Computed values

When RbMg2Cd2Sb3 [P-4m2] is calculated with r²SCAN+rVV10, the hole mass (in the ab plane) is 1.1 m_e and the hole mass (along c) is 0.34 m_e. When TlGeVI6 [P312] is calculated with r²SCAN+U+rVV10, the field gradient Vzz (Tl) is -3.75 ×10²¹ V/m², the field gradient's asymmetry (Tl) is 0.00, the field gradient Vzz (Ge) is 0.45 ×10²¹ V/m², the field gradient's asymmetry (Ge) is 0.00, the quadrupole coupling size (Ge) is 2.15 MHz and the highest NQR line (Ge) is 0.358 MHz.